SrLaCuGaO5 [Cc]
functional: r2SCAN
splitting between the top valence band and the next same-spin band: 0.68 eV

K2CoPt2S4 [C2/m]
functional: r2SCAN
splitting between the top valence band and the next same-spin band: 0.34 eV

OsKRb<sub>2</sub>O<sub>4</sub> [I4/mmm, No. 139]
functional: r2SCAN
splitting between the top valence band and the next same-spin band: 1.56 eV

AgMnSnS4 [Imma]
functional: r2SCAN
splitting between the top valence band and the next same-spin band: 0.27 eV

CrBeDy<sub>3</sub>S<sub>7</sub> [P6<sub>3</sub>, No. 173]
functional: r2SCAN
splitting between the top valence band and the next same-spin band: 0.00 eV

CsVSeS2 [P-1]
functional: r2SCAN+rVV10
splitting between the top valence band and the next same-spin band: 0.26 eV

KCu2RuBr8 [P-1]
functional: r2SCAN+rVV10
splitting between the top valence band and the next same-spin band: 0.26 eV

MnP<sub>4</sub>O<sub>11</sub> [P-1, No. 2]
functional: r2SCAN+U
splitting between the top valence band and the next same-spin band: 0.00 eV
energy spacing ΔE between the α- and β-spin valence-band tops: 0.10 eV